Computed values

| Compound | Space group | System | Functional | Result |
|---|---|---|---|---|
| tetragonal MnCoNi$_{6}$ | P4/mmm | - | SCAN | density of states within about 0.2 eV of the Fermi level 0.603 states/eV per atom; spin polarisation near the Fermi level -47.54 %; largest spin moment on one atom 3.512 μB |
| hexagonal AgPtAu$_{2}$ | P$\bar{6}$m2 | - | DFT (LDA) | density of states within about 0.2 eV of the Fermi level 0.340 states/eV per atom |
| orthorhombic RuB$_{2}$ | - | uniaxially strained by +2% along [001], zero transverse strain | DFT-r2SCAN | density of states within about 0.2 eV of the Fermi level 0.196 states/eV per atom; energy relative to the unstrained cell 7.742 meV/atom; uniaxial stress, positive in tension 13.34 GPa |
| trigonal GaIn$_{2}$N$_{2}$As | P3m1 | - | DFT-PBE | density of states within about 0.2 eV of the Fermi level 0.100 states/eV per atom |
| Fe4CoPt3 | I4/mmm | +1.2% biaxial strain in the (001) plane | DFT-PBE | density of states within about 0.2 eV of the Fermi level 0.876 states/eV per atom; spin polarisation near the Fermi level -61.90 %; largest spin moment on one atom 2.870 μB; mean in-plane stress, positive in tension 2.441 GPa |
| hexagonal ordered NiSe$_{0.5}$S$_{0.5}$ | P$\bar{6}$m2 | - | DFT-PBE | density of states within about 0.2 eV of the Fermi level 0.666 states/eV per atom; mean Fermi velocity 3.589 10⁵ m/s |
| hexagonal ScIn$_{3}$C$_{3}$ | P$\bar{6}$m2 | - | DFT-PBEsol | density of states within about 0.2 eV of the Fermi level 0.652 states/eV per atom |
| orthorhombic RuIrCo | Imm2 | - | DFT-PBE | density of states within about 0.2 eV of the Fermi level 1.147 states/eV per atom; mean Fermi velocity 3.771 10⁵ m/s; spin polarisation near the Fermi level -19.77 %; largest spin moment on one atom 0.927 μB |
| rock-salt LaS | Fm-3m | - | r2SCAN+rVV10 | density of states within about 0.2 eV of the Fermi level 0.537 states/eV per atom; mean Fermi velocity 7.452 10⁵ m/s |
| orthorhombic Ta$_{2}$CSi | Pmmn | pressure: 12 GPa | SCAN | density of states within about 0.2 eV of the Fermi level 0.483 states/eV per atom |
| monoclinic ordered CaSnSe$_{1.5}$Te$_{1.5}$ | Cm | - | DFT-PBEsol | density of states within about 0.2 eV of the Fermi level 0.198 states/eV per atom |
| orthorhombic HfTi$_{4}$CN$_{4}$ | Imm2 | using the HfZr$_{4}$CN$_{4}$ cell parameters | DFT-PBEsol | density of states within about 0.2 eV of the Fermi level 0.443 states/eV per atom |